Simulation summary

When the band of the Si-H stretch of SiH bonded to three Si (3 modes per cell) at the reacting site before the step SiHCl3(g) → SiCl3* + H* (at two bonded surface atoms (bare Si and bare Si)) on Si(110) with adsorbed H covering the rest of the surface (A_cell = 1.3 nm²) is calculated with rev-vdW-DF2, the mean bond distance of the stretching bonds is 1.509 angstrom.

We ran HSE06 ΔSCF on a Si atom (bonded to 3 Si at 2.34 to 2.38 Å; 2.3 Å from the defect's centre; 2.5 Å into the Si0.75Ge0.25 from the interface) at a Si vacancy (charge -1; spin moment 1 μB; 4.5 Å into the Si0.75Ge0.25 from the interface) in a stack of SiO2 on Si0.75Ge0.25(110) strained to Si (remark: atoms' shifts narrowly missed their lab check; one small model of the interface; the mean of any spin-split line; the frozen core made Si's shifts 12% too large in test molecules) and found that its shift in the silicon 2p core-electron binding energy from its mean inside the pristine Si₀.₇₅Ge₀.₂₅ is -1.24 eV.

When monoclinic (P21/c) HfO2 with Al on 3.12% of the cation sites and F on 1.56% of the anion sites (stress-free, one quasi-random Hf31AlO63F cell) is calculated with r2SCAN+rVV10 (remark: not checked against measurements), the shortest pseudocubic lattice parameter is 5.088 angstrom, the pseudocubic lattice parameter b_pc, with a_pc ≤ b_pc ≤ c_pc is 5.161 angstrom and the max(a_pc, b_pc, c_pc) is 5.276 angstrom.

When the reaction BuSH → SBu* + H* (by S-H scission; BuSH = butanethiol) on Ge(100) (2×1) reconstructed surface with every dimer atom capped by one H (slab cell with a surface area of 1.28 nm²) is calculated with optB88-vdW//r2SCAN+rVV10 (remark: r2SCAN+rVV10 missed its lab check on barriers), the surface reaction barrier starting from the adsorbed state is 1.15 eV and the apparent barrier (transition state vs. separated reactants) is 0.65 eV.

We ran ωB97M-V without VV10//ωB97X-D3(BJ) on gaseous AlH(AsH3) (name: (arsine)hydridoaluminium) and found that its μ is 2.23 D.

When interstitial N (Nᵢ) in monoclinic HZO (Pc) (polar orthorhombic phase, Hf and Zr in alternate (001) planes, charge -2, spin 1/2, about C1 symmetry, nucleus: O with 2 Zr at 2.03 to 2.61 Å and 2 Hf at 2.08 to 2.15 Å, 2.55 Å from the atom with the most spin) is calculated with PBEsol on HSE06 geometries (remark: this charge is never the stable one), the ¹⁷O Fermi contact term is -10.6 MHz, the oxygen-17 anisotropic hyperfine constant b, defined by A∥ = a + 2b is -4.52 MHz and the spin-up minus spin-down electron count in the atom's Voronoi cell is 0.029 electrons.

We ran r2SCAN+rVV10 on O-deficient, Y-doped monoclinic Hf₀.₅Zr₀.₅O₂ (P21/c), 6.25% of cation sites holding Y and 1.56% of O sites empty for charge neutrality (+2% biaxial strain relative to the polar phase's (111) plane, lowest-energy orientation for this phase, one Hf₁₅Zr₁₅Y₂O₆₃ SQS cell) (remark: not checked against measurements) and found that its mean static dielectric constant at fixed strain is 19.3, its static κ normal to the film at fixed strain, with the long axis about 55° and the 2-fold axis about 55° off the film normal and the normal in the obtuse angle is 19.8, its ⟨ε_∞⟩ is 4.78, its minimum principal static dielectric constant (clamped, constant strain) is 16.6, its intermediate principal clamped static permittivity ε^S is 20.3 and its largest eigenvalue of the static dielectric tensor at fixed strain is 20.8.

We ran LAK ΔSCF on r2SCAN geometries on an O atom (bonded to 1 Ti at 1.79 Å and 1 Hf at 1.99 Å with an angle of 148°; bonded to the added Ti; 4.2 Å into the monoclinic HfO2(010) from the electrode's outer plane) at Ti on Hf's site (3.3 Å into the monoclinic HfO2(010) from the electrode's outer plane) in a stack of monoclinic HfO₂(010) slab contacted on both sides by TiN(001) (remark: atoms' shifts narrowly missed their lab check; one small model of the interface; the stack has a lower, rebuilt form; includes a wider rearrangement of the stack) and found that its defect-induced shift in the O 1s binding energy of the same atom is 0.12 eV.

When Al-doped antipolar orthorhombic Pbca Hf₀.₅Zr₀.₅O₂ with 18.8% Al on the cation sites and 4.69% charge-compensating O vacancies on the O sites (fully relaxed, single Hf₁₃Zr₁₃Al₆O₆₁ SQS) is calculated with DFT (PBEsol) (remark: not checked against measurements), the energy relative to the polar orthorhombic Pca2_1 phase is -2.9 meV per formula unit.

We ran rev-vdW-DF2 on the reaction Ru(Me-amd)* + H* → Ru* + HMe-amd* on Ru(0001) (HMe-amd: N,N'-dimethylacetamidine, Me-amd: N,N'-dimethylacetamidinate) (remark: the saddle is only one stage's, and another may be higher; DFT didn't follow the whole path) and found that its TS Ru···N distance (bond cleavage) is 3.19 angstrom, its d_TS(N-H), forming bond is 1.05 angstrom, its imaginary frequency of the transition state (magnitude, rigid slab) is 43 cm⁻¹, its net Bader charge of the adsorbate at the transition state is -0.11 e and its zero-point energy correction to the forward activation energy is 0.11 eV.

When Si₃Ge (P-4m2 phase) in which phosphorus substitutes for 0.694% of the silicon (2.5×10²⁰ P atoms per cubic centimeter) (ordered alloy, periodic array of neutral dopants, site beside 4 Si, at the undoped r2SCAN lattice, site symmetry -42m) is calculated with DFT (r2SCAN) (remark: not checked against measurements; another form is close in energy, and other methods may prefer it), the SOC-induced change in E_F − E_CBM (undoped host, rigid-band approximation, same electron concentration) is 0.000 eV.

When MoHI3 adsorbed on Mo(110) is calculated with rev-vdW-DF2 (remark: some starts fell apart, so it may be short-lived), the net charge of the adsorbed species by Bader analysis is -1.22 e, the work function shift on adsorption at 1 adsorbate per 1.12 nm² is -0.69 eV and the largest harmonic frequency of the adsorbed species is 1356 cm⁻¹.